Simulation summary

rev-vdW-DF2 gives the reaction Ir(C2H4)2(Cp)* + O* → Ir(cyclo[CCHCHCHCH])(C2H4)2* + OH* on Ir(100) (remark: this method puts whole depositions too far uphill; an adsorbate's ring lies on the surface, and has nearly left its metal) a reaction energy relative to isolated adsorbed species, without coadsorbate interactions of -3.51 eV. DFT (r2SCAN) predicts that an O atom (bonded to 1 In and 3 Zn; 2.42 Å from the defect) at an O vacancy (charge +2; the missing O was bonded to 1 In and 3 Zn; nearest metals Zn at 2.0 Å, Zn at 2.2 Å, Zn at 2.5 Å, In at 2.6 Å and In at 3.3 Å) in amorphous InZnO_x (In/Zn = 1/5) (remark: such values missed their lab check; a learned potential made the glass) has a NQCC C_Q for ¹⁷O of -1.93 MHz and an asymmetry parameter of the nuclear quadrupole interaction of 0.40. r2SCAN + T-matrix predicts that boron substituting for nitrogen in wurtzite aluminium nitride in P6<sub>3</sub>mc (q = +4, B displaced from the lattice site on relaxation, similar to a vacancy–interstitial complex) (remark: not checked against measurements; the defect's scattering is probably a little low; a charged defect's resonance can depend on the cell's size) has a lowest phonon resonance frequency (sharp or broad resonance) in the scattering phase shifts of 4.3 THz. PBE0-D3(BJ)/SMD//B3LYP-D4 predicts that OH⁻-mediated Si–Ge bond scission in the SiGe model cluster Si(GeH<sub>3</sub>)(SiH<sub>3</sub>)(OH)-GeH<sub>3</sub> in water (3 additional explicit water molecules, 1 M etchant, associative mechanism) (remark: this method missed its lab check) has a G<sub>rel</sub> of the reactant complex (RC) at 25 °C, with the infinitely separated reactants set to zero of -17.4 kJ mol⁻¹, a first transition-state free energy referenced to the reactants at infinite separation (silicon–oxygen bond formation, 25 °C) of 48.1 kJ mol⁻¹, a ΔG(INT1, adduct) at 25 °C relative to separated reactants of 10.9 kJ mol⁻¹, a ΔG(separated reactants → Int2) at 25 °C, with the bond cleaved and a new substituent on the central atom of -10.0 kJ mol⁻¹, a ΔG(TS3, H transfer) vs. separated reactants at 25 °C of -0.1 kJ mol⁻¹ and a free energy of the product complex with respect to the isolated reactants at 25 °C of -63.0 kJ mol⁻¹. r2SCAN+rVV10 gives an M-phase (P21/c) Hf<sub>0.5</sub>Zr<sub>0.5</sub>O<sub>2</sub> (110) film with 8 layers of metal ions and vacuum on both sides (Hf planes alternating with Zr planes, HCl coverage: 3 per 38 Å² cell on each face) (remark: not checked against measurements; sensitive to the arrangement of H) a mean bond length of Cl bound to 1 cation (at the face with the lower vacuum level) of 2.50 Å, a mean Bader charge of Cl bound to 1 cation (at the face with the lower vacuum level) of -0.66 e, an average metal–chlorine bond distance for Cl bonded to 2 cations on the side with the lower vacuum level of 2.59 Å, a Bader charge averaged over Cl sites bound to 2 cations on the face of lower vacuum level of -0.68 e, an average metal–oxygen bond distance for O bonded to 3 cations on the side with the lower vacuum level of 2.08 Å and a Bader charge averaged over O sites bound to 3 cations on the face of lower vacuum level of -1.29 e. LAK on r2SCAN geometries predicts that a Ga atom (bonded to 5 O; 3.56 Å from the defect) at an O vacancy holding one H (charge -1; as H on metal; the missing O was bonded to 3 Ga; nearest metals Ga at 1.6 Å, Ga at 1.9 Å, Ga at 2.1 Å, Ga at 3.2 Å and Ga at 3.4 Å) in non-crystalline Ga<sub>2</sub>O<sub>3</sub> (remark: such values missed their lab check; a learned potential made the glass; metals trap two of the electrons) has a ⁷¹Ga quadrupolar coupling constant C_Q of 9.5 MHz. r2SCAN ΔSCF on r2SCAN+rVV10 geometries gives a surface As atom (bonded to 2 Ga and In, and to Si of the adsorbate; 0.5 Å below the adsorbate-free surface's top heavy atom) beside reacted SiCl4 (split into Cl3Si (on As) and Cl (on Ga)) on bare In0.5Ga0.5As(110) (coverage 0.69 per nm²) (remark: its lab check passed, but had no case like this; the alloy is an ordered stand-in; other products may be lower) an As 3d5/2 relative binding energy (substrate line set to zero) of 0.65 eV, an initial-state contribution to the As 3d5/2 core-level shift relative to the substrate peak of 0.39 eV and a relaxation contribution to the As 3d5/2 chemical shift with respect to the substrate peak of 0.26 eV. RPBE on rescaled rev-vdW-DF2 geometries gives F migration (outward) at IrSi(011) (Si termination) (with b < a < c, the weakest-bound member of an adsorbed layer of F at 5.1 atoms/nm² (4 per cell), the others staying on the surface, from the most stable site 2.15–4.3 Å beneath the surface to the most stable site in the first 2.15 Å beneath it) (remark: not checked against measurements; a whole plane shifted sideways, so it may depend on the slab's size) an energy barrier for the entire pathway, neglecting zero-point vibrational energy of 0.62 eV. RPBE on r2SCAN geometries gives vacancy-assisted molybdenum migration in Ni<sub>2</sub>Si (dinickel silicide) in Pnma (substitutional on the Ni site, paired with a Ni vacancy, b < a < c setting, chemical potentials limited by the elemental phases or spontaneous vacancy formation, competing compounds neglected) (remark: the same calculation in r2SCAN missed its lab check; diffusion in real samples may be far faster) a Q with thermal equilibrium vacancies (Ni-rich limit) of 2.65 eV and a Q with thermal equilibrium vacancies (Si-rich limit) of 1.88 eV. r2SCAN+rVV10 predicts that a 4-atom Re cluster on bare GaN(10-10) (lowest heaped or upright form) has a r<sub>min</sub>(Re-Re) within the cluster of 2.28 Å, a distance to the nearest surface N atom of 1.93 Å, a Bader net charge on the supported cluster (positive = electron-deficient) of 0.76 e, a m<sub>s</sub> of the cluster (Hirshfeld, net) of 0.0 μB and an adhesion energy of the cluster to the support, without cluster relaxation energy (positive = attractive) of 7.60 eV. rev-vdW-DF2 gives CH2OH adsorbed on Ru(10-15) precovered with 1.2 dmpd per nm² (1.69 nm² cell, dmpd: 2,4-dimethylpentadienyl) a minimum bond length from adsorbed-species carbon to surface ruthenium of 2.09 Å, a minimum bond length from adsorbed-species oxygen to surface ruthenium of 2.21 Å, an intramolecular C–H bond length of the adsorbed species of 1.10 Å, an intramolecular C–O bond length of the adsorbed species of 1.47 Å and an intramolecular O–H bond length of the adsorbed species of 0.99 Å. PBEsol (partly with r2SCAN force constants) + T-matrix gives tungsten substituting for boron in cubic boron monoarsenide in F-43m (q = -1, W displaced from the lattice site on relaxation, similar to a vacancy–interstitial complex) (remark: not checked against measurements; rough, as its electronic state depends on the k-points; sensitive to a small gap between the defect's levels) a lowest phonon resonance frequency (sharp or broad resonance) in the scattering phase shifts of 1.8 THz. hybrid DFT (HSE06) predicts that an O atom in an interstitial position near the boundary between monoclinic HfO<sub>2</sub>(001) and amorphous SiO<sub>2</sub> (2.1 Å into the monoclinic HfO2 from interface 1, bonded to 1 O at charge +2, bonded to 1 Hf + 2 Si at charge -2) (remark: one site in one model; a metastable level; includes a wider rearrangement of the stack; the defect moves or rebonds away from this site; not converged with the cell's size; this method missed its lab check) has a trap level E<sub>t</sub>(0/-1) above E<sub>V</sub> of monoclinic HfO<sub>2</sub> of 2.74 eV, a depth of the 0/-1 charge transition level (CTL) below the CB edge of monoclinic HfO<sub>2</sub> of 2.94 eV, a defect level (0/-1) above E<sub>V</sub> of a-SiO<sub>2</sub> of 3.28 eV, a depth of the (0/-1) defect level below the conduction band edge of amorphous SiO<sub>2</sub> of 4.19 eV, a trap level E<sub>t</sub>(-1/-2) above E<sub>V</sub> of monoclinic HfO<sub>2</sub> of 1.96 eV and a depth of the -1/-2 charge transition level (CTL) below the CB edge of monoclinic HfO<sub>2</sub> of 3.72 eV. DFT (r2SCAN) predicts that the Pt_Ni–N_Ni pair (with N off-center) in NiSi (nickel monosilicide) in Pnma (MnP prototype, 96 sites in the supercell, d = 3.45 Å, site distance 3.34 Å, common host neighbours: 1, 3 Si + 1 Ni around N) (remark: not checked against measurements; may include binding to the vacancy beside N) has an E<sub>b</sub> (positive if bound) of 0.136 eV. r2SCAN ΔSCF predicts that an In atom (with a share of the trapped electrons; neighbours O at 2.11, 2.16, 2.19 and 2.44 Å; nearest metal Ga at 2.57 Å; 1.87 Å from the defect) at an O vacancy with one H 2.4 Å away (charge -1; as H on metal; the missing O was bonded to 1 In and 2 Ga; the metals nearest to the vacant site are Ga at 1.3 Å, In at 1.9 Å, Ga at 2.2 Å, Ga at 3.6 Å and In at 3.6 Å) in amorphous InGaO_x (In/Ga = 1/1) (remark: not checked against measurements; a learned potential made the glass; metals trap two of the electrons, and in HSE06 such forms are almost never as stable as charge +1; without the cell's charged background, about 0.2 eV higher per unit of positive charge) has an indium 3d core-level binding energy minus its mean value in the film without defects of -0.48 eV. ωB97X-D3(BJ) gives the TS of the protolysis SiH(OCH<sub>3</sub>)<sub>3</sub>(g) + H<sub>2</sub>(g) → SiH<sub>2</sub>(OCH<sub>3</sub>)<sub>2</sub>(g) + CH<sub>3</sub>OH(g) (on the singlet surface) a distance between the H and O atoms of the bond being made of 1.13 Å and a Mayer bond order (MBO) of the H–O bond being formed of 0.53.